crystal	symmetry	case	method	remark	work function [eV]
Pd6Zn2B(111) surface	No. 225	thickness t = 13.7 Å	PBEsol	doubtful	4.9
BaZn2Si2(100) surface	No. 139	thickness t = 4.4 Å	BEEF-vdW	-	3.3
HfRu2Ge(110) surface	No. 225	thickness t = 4.4 Å	r2SCAN+SOC	-	4.2
MgIr4	-	(110)-oriented film, slab thickness ca. 13 Å, Miller indices {210} in the underlying cubic lattice, Cu substitution at the outermost Ir positions	r²SCAN	-	4.9
Ir2Rh7(11-20) surface	No. 162	thickness t = 9.3 Å	r2SCAN+SOC	-	4.9
Zn2SnAs3(010) surface	No. 9	thickness t = 6.1 Å	HSE06	-	5.7
PtPS(110) surface	No. 198	thickness t = 8.2 Å	rev-vdW-DF2	-	5.4
Si3CSn2(010) surface	No. 8	thickness t = 5.8 Å	r²SCAN	-	4.9